* hexagonal La2O3 (P-3m1), Mn on La's site, charge 0, spin 2, about C1 symmetry, nucleus: La with 7 O at 2.35 to 2.73 Å, 3.38 Å from the atom with the most spin, mean of 2 alike: DD-PBE0 on HSE06 geometries (remark: hardly checked against measurements for such a metal; the isotropic part lacks core polarization) ¹³⁹La isotropic hyperfine coupling constant 4.19 MHz, b(¹³⁹La) (A∥ = a_iso + 2b) 0.53 MHz